Simulation summary

free-standing (010) slab of antipolar orthorhombic (Pbca) ZrO2 with 6 cation layers, hkl in the 10.1 × 5.3 × 5.1 Å cell setting, O → 2 F substitution at a coverage of 2 per 51 Å² on each surface by r2SCAN+rVV10 (remark: not checked against measurements; the k-mesh can miss a band edge) -> average bulk-based EA of the two surfaces 3.96 eV
vacuum-separated Hf0.5Zr0.5O2 (010) slab containing 6 cation planes and constructed from the non-centrosymmetric orthorhombic structure (space group Pca2_1), polar along c, Hf and Zr ordered in alternate layers, after adsorption of 2 H2O on each face of the 27 Å² cell by r2SCAN+rVV10 (remark: not checked against measurements; sensitive to the arrangement of H; the k-mesh can miss a band edge) -> average bulk-based EA of the two surfaces 2.44 eV
vacuum-separated HfO2 (010) slab containing 6 cation planes and constructed from the non-centrosymmetric orthorhombic structure (space group Pca2_1), pristine surfaces, 2×1 in-plane supercell, bulk polarization along c by one-shot HSE06 on r2SCAN+rVV10 orbitals and geometries (remark: not checked against measurements; the k-mesh can miss a band edge) -> electron affinity (EA) from the bulk conduction band minimum, higher-vacuum-level face 3.07 eV, χ (bulk CBM, lower-E_vac side) 3.04 eV
substrate-free film of 3 cation layers cut parallel to (110) from crystalline TiO2 of the α-PbO2 structure type (Pbcn), orientation given in the axes of a 4.5 × 5.5 × 4.9 Å cell, both faces clean by one-shot HSE06 on r2SCAN+rVV10 orbitals and geometries (remark: not checked against measurements; one-shot gaps come out too wide in this compound; the k-mesh can miss a band edge) -> average bulk-based EA of the two surfaces 3.58 eV